LDA predicts that WRu4Al3 (Pmmm, #47) has an electronic density of states near the Fermi level (within about 0.2 eV) of 0.467 states/eV per atom.
r²SCAN gives LaHgAsO (P4/nmm, #129) a softest optical mode frequency at q = 0 (negative if unstable) of 28.35 cm⁻¹.
r2SCAN+rVV10 predicts that MnCoNiZn (F-43m, #216) has an electronic density of states near the Fermi level (within about 0.2 eV) of 0.631 states/eV per atom, an average electron speed at the Fermi level of 3.362 10⁵ m/s, a degree of spin polarisation around EF of -17.54 % and a highest spin moment of any atom of 3.338 μB.
r²SCAN gives Ga2BP3 (P3m1) (-2.25% biaxial strain in the (0001) plane, other dimensions held) a strain-induced change in total energy of 14.23 meV/atom and an avg. in-plane stress (+ = tension) of -6.087 GPa.
PET-OMat-S (machine-learned potential) predicts that ZrNi2Cu3 (P6/mmm, #191) has a VRH shear modulus G of 62.32 GPa, a Hill-averaged Young's modulus of 164.0 GPa, an elastic stiffness coefficient c11 of 239.5 GPa, an elastic stiffness coefficient c12 of 114.1 GPa, an elastic stiffness coefficient c13 of 97.13 GPa and an elastic stiffness coefficient c33 of 243.2 GPa.
rVV10 predicts that PtS2Cl2 (C2/m, #12) has an atomic volume of 21.3 Å^3/atom.
r2SCAN+D3(BJ) gives gamma-InSe (R3m) (+4.5% shear strain between [1-100] and [0001]) a strain-induced change in total energy of 1.992 meV/atom and a tangential stress of 0.506 GPa.
r²SCAN gives Sc2Co4BCSi2 (Amm2, #38) a softest optical mode frequency at q = 0 (negative if unstable) of 140.3 cm⁻¹.